Computed values

DFT-r2SCAN gives Y₂AuAl₆Ge₄ (space group R-3m, rhombohedral) a net moment of 0.00 μB/atom.
DFT-r2SCAN gives the (110) chalcopyrite MgSiAs₂ surface an ionization energy of 5.47 eV.
DFT-r2SCAN predicts that hexagonal Laves phase TaFe₂ has an energy of the cheapest swap of two unlike atoms of 0.87 eV.
DFT-r2SCAN gives Ca₄Zr₄TiGe₇O₂₈ (space group P1, triclinic) a volume of 13.5 Å³/atom.